First-principles data

half-Heusler TiIrAs (space group F-43m) was studied in r2SCAN, where its cell volume per atom equals 17.1 Å3/atom.
Within r2SCAN+rVV10, LaIO4 (space group Cc) is found to have a frequency of the lowest-lying optic mode at the zone centre of 40 1/cm, a highest zone-centre vibrational frequency including the LO shift of 812 1/cm and a smallest eigenvalue of the total (electronic + ionic) static dielectric tensor of 15.56.